Crystal, Symmetry, Case, Functional, Remark, E_f [eV]
S₂SeZn₃, #156, "neutral vacancy on the S sublattice (site 2 of 4), relative to the pure elements, supercell of 36 atoms", SevenNet-0 (machine-learned potential), -, 3.97
C₃SiTaTi, #44, "neutral vacancy on the C sublattice (next to 2 Si and 2 Ta), relative to the pure elements, supercell of 30 atoms", GGA-PBE, -, 1.19
Bi4Sb2Te9, -, "neutral Bi-on-Te antisite (next to 3 Bi) in a sheet, 30-atom cell, from the pure elements", GGA-PBEsol, -, 1.10
C₂MgN₄Pb, #12, "neutral vacancy on the C sublattice, relative to the pure elements, supercell of 32 atoms", MACE-MPA-0 (machine-learned potential), -, 1.60
Ga₂NP, #156, "neutral antisite N on the P sublattice (site 2 of 3), relative to the pure elements, supercell of 36 atoms", revPBE+D3(BJ), doubtful: it includes the strain energy of another functional's geometry, -1.11
zincblende AsGa, #216, "neutral vacancy on the Ga sublattice, Ga-rich limit, 32-atom supercell", PET-OMat-S (machine-learned potential), -, 2.95
S₃Ti, #11, "neutral vacancy on the Ti sublattice, Ti-rich limit, 32-atom supercell", PBE+D3(BJ), -, 6.89
Hf3SSe5, P3m1, "neutral Se vacancy (site 3 of 5), 63-atom cell, from the pure elements", GGA-PBE, doubtful: it includes the strain energy of another functional's geometry, 3.21